First-principles data

| compound | case | theory | remark | result |
|---|---|---|---|---|
| amorphous indium-zinc oxide (1:3 In:Zn) | metal atom (of those within 4 Å) whose 1s level changes most at an O vacancy (charge +2) | r²SCAN ΔSCF | not checked against measurements; a learned potential made the glass; some sites include a lasting rearrangement of the glass | 1σ of the Zn 2p CLS (N = 15 sites with Zn as that atom) 0.21 eV |
| amorphous indium-zinc oxide (1:2 In:Zn) | O atom (bonded to 2 In and 2 Zn at 2.02 to 2.19 Å), quenched structure 1, no defects | r²SCAN | such values missed their lab check; a learned potential made the glass | electric quadrupole coupling constant C_Q of the O-17 nucleus 1.95 MHz; η_Q 0.60 |
| the aqueous conversion of [VO2(C2H4O2)(H2O)3]⁺ (distorted octahedral, singlet, ligand bound by 1 carboxyl O, protonated at carboxyl O) to [VO(C2H3O2)(OH)(H2O)2]⁺ (octahedral, singlet, ligand bound by 2 carboxyl O) | balanced by liquid water; ligand, in any protonation state: acetate | ωB97M-V/SMD//B3LYP-D4 with no outer waters | not checked against measurements | change in standard Gibbs free energy at 25 °C 8.4 kJ mol⁻¹ |
| gas-phase reaction WOCl4(PMe3) → WOCl4 + PMe3 | - | a collision-limit estimate on ωB97M(2)//PBE0-D3(BJ) | not checked against measurements | log10 of an upper bound on the high-pressure rate constant in s⁻¹ at 200 °C 6.3; log10 of an upper bound on the high-pressure rate constant in s⁻¹ at 300 °C 8.4; log10 of an upper bound on the high-pressure rate constant in s⁻¹ at 400 °C 9.8 |
| gas-phase reaction SiCl3N(C(CH3)(NCH(CH3)2))(CH(CH3)2) → CH3CH(CH3)NC(CH3)NC(CH3)CH3 + SiHCl3 | - | CCSD(T)//PBE0-D3(BJ) | the same calculation in ωB97M-V missed its lab check on main-group barriers | transition-state enthalpy relative to reactants at 298 K, one step 229.2 kJ mol⁻¹ |
| a free-standing (101) film of 4 cation layers cut from polar orthorhombic (Pmn21) HfO2 | indexed on a 3.4 × 5.1 × 3.8 Å cell, bare, faces named by its polarization as cut | r²SCAN+rVV10 | not checked against measurements; the film left that phase as it relaxed, and what it became depends on the search; the k-mesh can miss a band edge | ionisation energy E_I on the P+ side 7.45 eV; ionisation energy at the polarisation's negative face 7.45 eV; electron affinity (EA) on the face with positive polarisation charge 3.25 eV; P− surface electron affinity 3.25 eV; theoretical band gap E_g (counting any surface states) 4.20 eV |
| F-43m InAs host with selenium incorporated at 3.12% of the arsenic lattice positions (5.6×10²⁰ cm⁻³) | regular array of uncharged dopant atoms, r2SCAN+rVV10-optimized cell of the undoped host, spin-orbit effects omitted | HSE06 on r²SCAN geometries | this method missed its lab check | theoretical bandgap shift upon doping, measured between the host-like band edges -0.036 eV |
| interstitial H in a stack of orthorhombic Hf0.5Zr0.5O2 between TiN(111) electrodes | N = 6.3×10¹³ cm⁻², inside the electrode at 2.6 Å from interface 1 | HSE | one site in one model; the oxide holds a little charge at the Fermi level; run without spin; only its sign was checked against measurements | Δφ_bn (positive if EWF rises) 0.00 eV |